Simulation summary

| Compound | Symmetry | Theory | Remark | Result |
|---|---|---|---|---|
| Heusler Co$_{2}$MnGa(001) surface | Fm$\bar{3}$m, no. 225 | r2SCAN | on the Co side of (001), O next to Co, H to Co and Mn | r2SCAN dissociative adsorption energy of H$_{2}$O (adjacent fragments) -1.53 eV |
| Ta$_{4}$GaSi | P4/mcc, no. 124 | r2SCAN | - | shear modulus 127 GPa; Young's modulus (Y) 318 GPa |
| Ca$_{2}$Pd$_{4}$Ge$_{3}$ | Cmcm, no. 63 | r2SCAN | - | formation energy per atom -0.6 eV per atom |
| lead uranate | Pbcm, no. 57 | HSE06 | - | magnetic moment per atom 0.0 μB/atom |